Computed values

DFT-r2SCAN run on Al2Sc [Fd-3m] (remark: not checked against measurements) finished: bulk ballistic conductance per area at 300 K (along [001]) = 0.534 ×10¹⁵ S/m²
RPBE on rescaled r2SCAN geometries run on ditantalum silicide [I4/mcm, no. 140] (remark: not checked against measurements) finished: bulk ballistic conductance per area at 300 K (along [001]) = 0.497 ×10¹⁵ S/m²
PBEsol on rescaled r2SCAN geometries run on tantalum heminitride [P-3m1, no. 164] (remark: not checked against measurements) finished: bulk ballistic conductance per area at 300 K (along [11-2-3]) = 0.853 ×10¹⁵ S/m²